DFT results

## Ru6 cluster adsorbed on the bare TiN(111) surface with Ti termination, lowest-energy structure found, unreacted with the surface
PBEsol results
remark: the same calculation in r2SCAN+rVV10 missed its lab check; a much lower form may have been missed; a larger cell may hold a lower, longer shape; the slab's magnetism may be an artefact
energy per atom relative to the bulk metal: 0.37 eV
binding energy per atom relative to free atoms (positive = bound): 7.40 eV
splitting energy into 4-atom + 2-atom adsorbed clusters: 0.16 eV
splitting energy into 3-atom + 3-atom adsorbed clusters: 0.02 eV

## single H atom inserted into amorphous Pd$_{80}$Si$_{20}$, single-cell value, topmost saddle of the optimal percolation path, neighbors Pd (1.74 Å), Pd (1.75 Å), Pd (1.82 Å)
r2SCAN results
remark: a learned potential made the glass
QTAIM charge on H: -0.08 e
partial atomic volume Ω_H (rough estimate): 4.0 Å3
displacement of the most displaced host atom (Pd): 0.16 Å

## a-Al$_2$O$_3$ (7.2 OH/nm²), reaction C3H9OSi* + H2 → C3H10OSi + H* at a full inhibitor layer of (dimethylamino)trimethylsilane (bound by SiMe3(NMe2) + H* → SiC3H9* + C2H7N; 2.7 per nm²), 1.11 nm² supercell, gas pressure 10 Pa
transition-state theory on ωB97M-V//r2SCAN+rVV10 results
remark: r2SCAN+rVV10 missed its lab check on layers' densities and losses; one patch of a glass that a learned potential made; the slab has a lower form
log10 of the net turnover frequency in s⁻¹ at 150 °C, neglecting competing reactions: -22.3
log10 of the net turnover frequency in s⁻¹ at 250 °C, neglecting competing reactions: -17.5
log10 of the net turnover frequency in s⁻¹ at 350 °C, neglecting competing reactions: -14.3
log10 of the net turnover frequency in s⁻¹ at 450 °C, neglecting competing reactions: -12.0

## Mo (110), bare, reaction [C4H9O3P]H* + MoOCl4 → [C4H9O3P]MoOCl3* + HCl at a full inhibitor layer of butylphosphonic acid (bound by BuPO3H2 → PC4H10O3* + ½ H2; 5.9 per nm²), supercell area of 1.54 nm²
rev-vdW-DF2//r2SCAN+rVV10 results
remark: not checked against measurements; from a constrained structure, not a true saddle; its electronic state is in doubt
transition-state energy relative to the separated reactants: 3.62 eV

## HNEtMe adsorbed on bare Ge(100), with buckled dimers (p(2×2)), molecular adsorption, coverage 0.78 nm⁻²
rev-vdW-DF2//r2SCAN+rVV10 results
remark: the same calculation in r2SCAN+rVV10 missed its lab check
E$_{ads}$ (negative for stable adsorption): -1.37 eV

## a shorted capacitor of tetragonal (P4mm) PbTiO3 (001) between V(001) electrodes, 16 cation planes thick, ending in TiO2 below and PbO above, bcc V strained to fit the film, abrupt single-domain model, polarized toward the top interface, planes counted from the interface that the polarization points away from
r2SCAN+rVV10 results
remark: not checked against measurements; the electrode is strained by up to 7.9%
cation ⟨q$_{Bader}$⟩ in cation layer 1: 2.15 e
cation ⟨q$_{Bader}$⟩ in cation layer 2: 1.42 e
cation ⟨q$_{Bader}$⟩ in cation layer 3: 2.28 e
cation ⟨q$_{Bader}$⟩ in cation layer 4: 1.42 e
cation ⟨q$_{Bader}$⟩ in cation layer 5: 2.28 e
cation ⟨q$_{Bader}$⟩ in cation layer 6: 1.42 e

## polar Pca2_1 Hf$_{0.5}$Zr$_{0.5}$O$_2$(001) slab between the (111) faces of two silver electrodes shorted together, 8 cation layers, ordered alloy, fcc Ag strained to match the film, abrupt interfaces, single domain, polarization referenced to cubic fluorite, layers numbered along the polarization direction
r2SCAN+rVV10 results
remark: not checked against measurements
out-of-plane polar cation–anion displacement δ$_z$ in cation plane 2: 0.31 Å
out-of-plane polar cation–anion displacement δ$_z$ in cation plane 3: 0.32 Å
out-of-plane polar cation–anion displacement δ$_z$ in cation plane 4: 0.32 Å
out-of-plane polar cation–anion displacement δ$_z$ in cation plane 5: 0.32 Å
out-of-plane polar cation–anion displacement δ$_z$ in cation plane 6: 0.33 Å
out-of-plane polar cation–anion displacement δ$_z$ in cation plane 7: 0.36 Å

## pseudomorphic Os overlayer on Fe(110), 2 ML film
r2SCAN+rVV10 results
work function Φ: 5.46 eV
min. distance, first deposited layer to substrate iron atoms: 2.58 Å
Bader atomic charge averaged over the first layer: -0.13 e
absolute value of the Hirshfeld-projected spin moment per atom, top layer: 0.15 μB
top-layer d-band center, ε$_d$ − E$_F$: -2.17 eV

## substitutional Br at the Si site 4.2 Å below the Ru/Si-terminated CsCl-type RuSi(110) surface
rev-vdW-DF2 results
remark: this method missed its lab check on pure metals
E$_f$(Br_Si) vs. HBr(g) − 0.5 H$_2$(g) and solid Si: 4.72 eV

## Zr5NiSb3 in P63/mcm, r2SCAN structure
r2SCAN + Boltzmann transport with a constant relaxation time results
remark: this method missed its lab check on Hall coefficients for a constant mean free path; the mean Hall coefficient's sign depends on the scattering that is assumed; so anisotropic that a polycrystal's value can lie far from the mean
ordinary Hall effect (OHE) coefficient in a weak a-axis magnetic field at 295 K (negative for electrons): -0.539 ×10⁻¹⁰ m³/C
low-field ordinary Hall coefficient R$_H$ at 295 K for B ∥ c: -6.49 ×10⁻¹⁰ m³/C
295 K ordinary Hall coeff. (low field, avg. over directions, − for electrons, + for holes): -2.52 ×10⁻¹⁰ m³/C

## tetragonal ZrO$_2$, C interstitial ($\mathrm{C_{i}}$)
r2SCAN with HSE06 band edges results
remark: a lower state may be missing
zero-phonon line (ZPL) for hole capture at q = 0: 3.67 eV
reorganization energy for hole capture by the q = 0 defect: 1.45 eV
300 K emission peak width (FWHM) for capture of a VBM hole by the 0 charge state: 0.75 eV

## gas-phase reaction PH2Cl → PH2 + Cl
a collision-limit estimate on CCSD(T)//PBE0-D3(BJ) results
remark: not checked against measurements
maximum possible log10 k∞ at 200 °C, k∞ in s⁻¹: -18.6
maximum possible log10 k∞ at 300 °C, k∞ in s⁻¹: -12.5
maximum possible log10 k∞ at 400 °C, k∞ in s⁻¹: -8.2

## aqueous cleavage of the Si-N bond of Si(OSi(OH)3)(OH)2-NHSiH3 (a cluster model of nitride with silica on it) by water, associative mechanism, in pure water, 3 extra water molecules treated explicitly
ωB97M-V/C-PCM//B3LYP-D4 results
remark: this method missed its lab check; in ωB97M-V/SMD it lies below a neighboring minimum, so is no barrier from that side
ΔG(separated reactants → TS2) at 25 °C with 2 H transfers in TS2: 68.7 kJ/mol

## amorphous mixed oxide of indium, gallium and zinc in the atomic proportions 2:1:2, O atom (bonded to 2 Ga and 1 Zn at 1.86 to 1.97 Å), non-defective cell, melt-quench realization 1
HSE06 on r2SCAN geometries results
remark: such values missed their lab check; a learned potential made the glass
C_Q(¹⁷O): -2.72 MHz

## neutral Co atom interacting with a neutral Ba atom in vacuum, positive sign corresponds to δ+ on Ba, lowest electronic state obtained
scalar-relativistic r2SCAN results
electric dipole moment μ(r = 1.3 Å): 4.65 D
electric dipole moment μ(r = 1.4 Å): 5.03 D
electric dipole moment μ(r = 1.5 Å): 5.26 D
electric dipole moment μ(r = 1.6 Å): 5.38 D
electric dipole moment μ(r = 1.8 Å): 5.50 D
electric dipole moment μ(r = 2 Å): 4.82 D

## perovskite BaTiO3, (001) film at -1% biaxial strain, space group Cm, pseudocubic axes a ≤ b
PBEsol on r2SCAN+rVV10 geometries results
remark: this method missed its lab check; functionals give different space groups
electronic dielectric constant along a: 6.17
relative permittivity at optical frequencies for E ∥ b: 6.17
electronic (ion-clamped) permittivity along c: 5.65

## the reaction Al(CH3CH(CH3)O)(C2H5)* → Al(CH3CH(CH3)O)* + C2H5* on Al-terminated Al3Ti(110)
r2SCAN+rVV10//rev-vdW-DF2 results
remark: this method puts whole depositions too far uphill
ΔE$_{rxn}$ (species adsorbed separately): 1.04 eV

## Al$_3$Ni in Pnma, No. 62, Ni on the Al site ($\mathrm{Ni_{Al}}$), Wyckoff multiplicity 8, site symmetry 1
RPBE + dilute-defect thermodynamics with r2SCAN vibrations results
remark: not checked against measurements
lg c$_d$ at thermal equilibrium, 400 °C, stoichiometric material, c$_d$ per lattice site: -6.8
log10 of the equilibrium defect site fraction (per lattice site) at 400 °C, 0.2 at.% Al excess: -12.1
log10 of the equilibrium defect site fraction (per lattice site) at 400 °C, 0.2 at.% Ni excess: -2.7

## a-InGaZnO$_4$ cooled at a rate of 270 × 10¹² K/s, O atom (neighbours Zn at 1.98 Å (which has 4 O), Zn at 2.11 Å (3 O), In at 2.13 Å (6 O), In at 2.16 Å (5 O); 2.82 Å from the defect) at an O vacancy (charge 0; the missing O was bonded to 2 In and 1 Zn; nearest metals Zn at 1.7 Å, In at 1.8 Å, In at 2.3 Å, Ga at 3.2 Å and Ga at 3.2 Å)
r2SCAN results
remark: not checked against measurements; a learned potential made the glass; with the core hole its sign may differ
initial-state O 1s core-level binding energy shift relative to the O average in the defect-free film: -0.21 eV
ΔE$_B$(O 1s, initial state) with respect to the same site in the defect-free cell: 0.33 eV

## amorphous mixed oxide of indium, gallium and zinc in the atomic proportions 5:1:3, Ga atom (with a share of the trapped electrons; neighbours O at 1.87, 1.87 and 1.98 Å; nearest metal In at 2.71 Å; 2.09 Å from the defect) at an O vacancy holding one H (charge -1; as H on metal; the missing O was bonded to 1 Ga and 2 Zn; nearest metals Zn at 2.0 Å, Zn at 2.0 Å, Ga at 2.1 Å, In at 2.6 Å and Ga at 3.3 Å)
r2SCAN ΔSCF results
remark: not checked against measurements; a learned potential made the glass; metals trap two of the electrons, and in HSE06 such forms are almost never as stable as charge +1; without the cell's charged background, about 0.2 eV higher per unit of positive charge
gallium 2p core-level binding energy minus its mean value in the film without defects: -0.16 eV

## dissociative (e,2e) reaction of gas-phase GeFBr$_3$ leading to neutral GeBr$_3$ and the F⁺ ion
ωB97M-V//ωB97X-D3(BJ) results
remark: not checked against measurements
minimum energy thermochemically required for the reaction at 0 K: 22.35 eV

## Sb adsorbed on free-standing monolayer 1T-PtSe$_2$
dielectric-dependent range-separated hybrid r2SCAN results
remark: such values missed their lab check
transition level ε(+1/0) measured from the VBM: 0.71 eV
donor ionization energy (+1/0): 1.76 eV
CTL (+1/0) w.r.t. vacuum: -5.73 eV
acceptor ionization energy (0/-1): 1.28 eV
transition level ε(0/-1) measured down from the CBM: 1.19 eV
CTL (0/-1) w.r.t. vacuum: -5.16 eV

## RuH(PF$_2$)$_2$* fragmentation step giving RuH(PF$_2$)* + PF$_2$* on an Ru(0001) slab
optB88-vdW//rev-vdW-DF2 results
remark: the same calculation in rev-vdW-DF2 missed its lab check; an earlier saddle may be higher
forward barrier E$_a$,fwd, referenced to the adsorbed reactant: 0.43 eV

## gas-phase reaction Hf(CH3O)(MeCp)2(CH3) + cyclo[NHSiH2NHSiH2] → Hf(cyclo[NSiH2NHSiH2])(CH3O)(MeCp)(CH3) + MeCpH, second reactant: a molecular model of a silazane ring of two Si; surface modeled: silicon nitride; MeCpH: 1-methylcyclopentadiene
ωB97X-D3(BJ) results
remark: a structure keeps a stray imaginary mode
entropy of activation at 298 K and 1 bar (singlet pathway, from separated reactants): -180.5 J/(mol K)
zero-point energy correction to the activation enthalpy from separated reactants (singlet pathway): -9.5 kJ/mol

## gaseous B(AsH3), name: (arsine)boron
ωB97M-V//ωB97X-D3(BJ) results
B 2p weight in the hole orbital created by vertical ionization: 81 %
H 1s weight in the hole orbital created by vertical ionization: 8 %
ionized-orbital character not attributable to occupied free-atom shells (vertical ionization): 8 %
rms radius of the hole orbital for vertical ionization: 1.6 Å

## unsupported 3-cation-layer Hf$_{0.5}$Zr$_{0.5}$O$_2$ (100) slab cleaved from the tetragonal P42/nmc phase, indexing cell: 3.6 × 3.6 × 5.2 Å, cation order: alternating Hf/Zr planes, adsorbates: none
r2SCAN+rVV10 results
remark: not checked against measurements; the film left that phase as it relaxed, and what it became depends on the search
average metal–oxygen bond distance for O bonded to 2 cations on the side with the lower vacuum level: 2.00 Å
Bader charge averaged over O sites bound to 2 cations on the face of lower vacuum level: -1.24 e
average metal–oxygen bond distance for O bonded to 3 cations on the side with the lower vacuum level: 2.12 Å
Bader charge averaged over O sites bound to 3 cations on the face of lower vacuum level: -1.33 e

## polar orthorhombic (Pca21) Hf0.5Zr0.5O2 with Al on 12.5% of the cation sites, Si on 6.25% of the cation sites and compensating vacancies on 3.12% of the O sites, stress-free, one quasi-random Hf13Zr13Al4Si2O62 cell
r2SCAN results
remark: the polar phase is strongly distorted
mean static dielectric constant at fixed strain: 24.6
ε$_{11}$^S (static, a = long axis): 20.3
static relative permittivity ε$_r$ along the b axis at constant strain: 26.5
ε$_c$ at fixed strain (static, polar axis): 27.0

## amorphous In-Ga-Zn oxide (In:Ga:Zn = 4:2:3), O atom (bonded to 1 In, 2 Ga and 1 Zn; 2.51 Å from the defect) at an O vacancy holding two H (charge 0; as two H on metals; the missing O was bonded to 2 In and 2 Ga; nearest metals Ga at 1.7 Å, Ga at 2.2 Å, In at 2.4 Å, In at 2.4 Å and Zn at 3.6 Å)
r2SCAN results
remark: such values missed their lab check; a learned potential made the glass; the sign means little, as η is near 1
C_Q(¹⁷O): 2.62 MHz
asymmetry η$_Q$ of the quadrupole coupling tensor: 0.95

## aluminum and yttrium co-doped monoclinic ZrO$_2$ (P21/c) on 3.12% and 3.12% of cation sites respectively, with 1.56% of O sites vacant for charge compensation, zero external stress, random alloy modelled by one Zr$_{30}$AlYO$_{63}$ SQS
r2SCAN+rVV10 results
remark: not checked against measurements
total energy difference with respect to the polar Pca2_1 polymorph: -32.1 meV per formula unit

## the gas-phase dissociation Sn(OtBu) → Sn + OtBu
CCSD(T)//ωB97X-D3(BJ) results
remark: not checked against measurements; an atom's spin-orbit lowering may be too small
bond dissociation energy at 0 K: 3.31 eV

## Cu/TaC/Cu sandwich with fcc (111) metal and a 4-plane B1 TaC(001) interlayer, films in order from the bottom, supercell of 9/5/9 surface cells, strained ≤ 1.3% to match, close-packed rows of each film at 16° then 16° to those of the film below, no misorientation between the two leads
r2SCAN results
remark: an idealized interface
Q$_{Bader}$/A of the lower Cu: -0.6 e/nm²
total Bader net charge of the TaC divided by cross-sectional area: 1.2 e/nm²
areal Bader charge density of the top Cu: -0.6 e/nm²

## (101) surface of α-cristobalite SiO$_2$ with a single-silanol density of 4.9 nm⁻², Si atom (in a molecule with no bond to the surface; bonded to 3 H and N) of intact adsorbed SiH3(NiPr2), adsorbate coverage of 0.61 per nm²
r2SCAN+rVV10 results
minimum bond distance r$_{min}$(Si–H): 1.48 Å
d$_{max}$(Si–H): 1.49 Å
d_Si-N: 1.75 Å
z coordinate relative to the highest non-hydrogen atom of the slab without adsorbate: 2.5 Å